Simulation summary

An Al-on-Rh substitution (Al_Rh) in RhSi (rhodium silicide) [Pnma, #62] was studied in r2SCAN meta-GGA, where its defect relaxation volume (192-site supercell) equals 3.3 Å^3, its nearest defect atom–Si distance equals 2.50 angstrom, its distance of the Al defect atom from the centre of its site equals 0.17 angstrom and its Bader charge of the Al defect atom equals 2.08 e. An interstitial Au atom (Auᵢ) in C (carbon) [Fd-3m, #227] (in the lowest form on its migration path) was studied in r2SCAN meta-GGA (remark: this method missed its lab check), where its ΔV_rel (q = -1, EF = EV) equals 26.2 Å^3 and its trace of the relaxation volume tensor for q = -1, EF at the CBM equals 25.4 Å^3. A S-on-C substitution (S_C) in 4H-silicon carbide (in its lowest form at each charge) was studied in DD-r2SCAN (remark: not checked against measurements), where its relaxation volume of the defect with charge 0 equals 11.2 Å^3, its rate of change of formation energy with (001) in-plane biaxial tensile strain at charge 0 equals -320 meV/%, its strain sensitivity of the defect formation energy under [100] uniaxial tensile stress, signed minimum over orientations (q = 0) equals -142 meV/% and its dE_f/dε for uniaxial stress ∥ [100] (ε > 0 in tension, q = 0, max. over orientations) equals -99 meV/%. The vacancy–Cu complex (V_Zn–Cu_Zn) in zincite (zinc oxide) (in its lowest form at each charge) was studied in HSE06 hybrid DFT (remark: not checked against measurements), where its relaxation volume of the defect with charge 0 equals 2.4 Å^3, its rate of change of formation energy with (001) in-plane biaxial tensile strain at charge 0 equals -18 meV/%, its strain sensitivity of the defect formation energy under [100] uniaxial tensile stress, signed minimum over orientations (q = 0) equals -15 meV/% and its dE_f/dε for uniaxial stress ∥ [100] (ε > 0 in tension, q = 0, max. over orientations) equals 15 meV/%.